First-principles data

When a complex of a Ti substitutional on Hf and a N substitutional on O in o-hafnium dioxide (Pca2₁) (charge 0, spin 1/2, on the O site with 3 Hf at a mean 2.10 Å, about C1 symmetry, nucleus: N with 1 Ti at 1.94 Å and 2 Hf at 2.26 Å, part of the defect and with the most spin) is calculated with DFT-HSE06 (remark: this charge is never the stable one; the electron may be partly the host's own), the atomic p spin population ρp (PAW sphere) is 0.535 electrons.
When the etch step (*O)SiF3 + ClF3(g) → *OClF2 + SiF4(g) (ClF3 breaking the last Si-O back bond; once the site has reacted with 2 HF) on hydroxylated (101) face of α-cristobalite (SiO₂) bearing 4.9 Q³ silanols per nm² (supercell cross-section 1.63 nm²) is calculated with rev-vdW-DF2//r2SCAN+rVV10 (remark: r2SCAN+rVV10 missed its lab check on barriers; a higher saddle may lie on the way; a lower path may exist; the saddle covers only a later part of the step; the saddle covers only part of the step), the Ea,rev (from adsorbed products) is 0.67 eV.
We ran PBEsol ΔSCF on r2SCAN+rVV10 geometries on a C atom (bonded to H and 2 C; one of 3 alike) of intact adsorbed pyridine on clean (110)-oriented InP surface (θ = 0.68 nm⁻²) (remark: not checked against measurements; less sure, as electrons probably drifted into a level that the hole pulls down) and found that its C 1s core-level shift relative to C bonded to H and 2 C in gas-phase pyridine, averaged over 3 such atoms is -0.51 eV.
We ran PBEsol on HSE06 geometries on Mo on Ga's site in wurtzite GaN (P63mc) (charge +2, spin 1/2, about Cs symmetry, nucleus: Ga with 4 N at 1.92 to 2.01 Å, 3.26 Å from the atom with the most spin, mean of 2 alike) (remark: the isotropic part lacks core polarization) and found that its A_iso(⁶⁹Ga) is 89.8 MHz and its anisotropic part (A∥ − a_iso)/2 of the ⁶⁹Ga hyperfine interaction is 5.60 MHz.